Computed values

Within r2SCAN+rVV10, C4H10ClN [Pnma] is found to have an energy of formation of -0.29 eV/atom. U2PbSrO8 [R-3m] was studied in r²SCAN, where its energy of formation equals -3.05 eV/atom. MoAcBa2O6 [P2_1/c] was studied in r2SCAN+U, where its energy of formation equals -2.94 eV/atom. Within r²SCAN, Tl2Cr2SnS6 [P-31m] is found to have an energy of formation of -0.78 eV/atom. V2ZrSrO8 [C2/m] was studied in r²SCAN, where its energy of formation equals -3.06 eV/atom. Within r2SCAN+U, AuCu2F6 [C2/c] is found to have an energy of formation of -1.49 eV/atom. Within r2SCAN+U, Ti4Cr2Ba2O13 [C2/m] is found to have an energy of formation of -3.15 eV/atom. PtNiS4 [P2/m] was studied in r2SCAN+rVV10, where its energy of formation equals -0.37 eV/atom. BiLa2SbTe2 [P-4m2] was studied in r2SCAN+rVV10, where its energy of formation equals -1.47 eV/atom. Within r²SCAN, TiNiPd [C2/m] is found to have an energy of formation of -0.53 eV/atom. When K2Se2O5 (phase not stated) is measured, the formation enthalpy is -1250 kJ/mol (polycrystal, 298.15 K, solution calorimetry). Within r²SCAN, K2Se2O5 [P1] is found to have an energy of formation of -1.33 eV/atom. ThAg2Ba2Se5 [C2/m] was studied in r2SCAN+rVV10, where its energy of formation equals -1.65 eV/atom. KPdH2Cl8 [P-1] was studied in r2SCAN+rVV10, where its energy of formation equals -0.82 eV/atom. C4H8ClN5 [P-1] was studied in r2SCAN+rVV10, where its energy of formation equals -0.29 eV/atom. PdSe2 [Cmce] was studied in r2SCAN+rVV10, where its energy of formation equals -0.30 eV/atom. AgCu3Y2Ge4 [P-4m2] was studied in r²SCAN, where its energy of formation equals -0.45 eV/atom. Within r²SCAN, Zn6VTi [P-6m2] is found to have an energy of formation of -0.13 eV/atom. PtRhMnTi [F-43m] was studied in r²SCAN, where its energy of formation equals -0.76 eV/atom. Within r²SCAN, SmCu2Sn2 [P4/nmm] is found to have an energy of formation of -0.43 eV/atom. Within r2SCAN+rVV10, ordered La2Ge0.5Si0.5Se [Imma] is found to have an energy of formation of -1.61 eV/atom. Within r²SCAN, In3MgLa3 [C2/m] is found to have an energy of formation of -0.57 eV/atom. Within r²SCAN, Ga2AgMg [P4/mmm] is found to have an energy of formation of -0.06 eV/atom. Within r2SCAN+rVV10, ThCa6Te8 [Fm-3m] is found to have an energy of formation of -1.81 eV/atom. Zn2As2O7 [C2/m] was studied in r²SCAN, where its energy of formation equals -1.47 eV/atom. Within r²SCAN, Ga4Mg4Sr3 [Immm] is found to have an energy of formation of -0.33 eV/atom. IrLaRa2O6 [Fm-3m] was studied in r²SCAN, where its energy of formation equals -2.49 eV/atom. Fe4TaHf5 [P4/mmm] was studied in r²SCAN, where its energy of formation equals -0.07 eV/atom. NpPa2K2Se6 [C2/m] was studied in r2SCAN+rVV10, where its energy of formation equals -1.65 eV/atom. Ga4Cu3Ca2 [Fmmm] was studied in r²SCAN, where its energy of formation equals -0.28 eV/atom. Within r2SCAN+rVV10, AgGaSnSe4 [I-4] is found to have an energy of formation of -0.47 eV/atom. RuCrP [P-62m] was studied in r²SCAN, where its energy of formation equals -0.58 eV/atom. Within r2SCAN+rVV10, NpMnRbS4 [P2_1/m] is found to have an energy of formation of -1.41 eV/atom.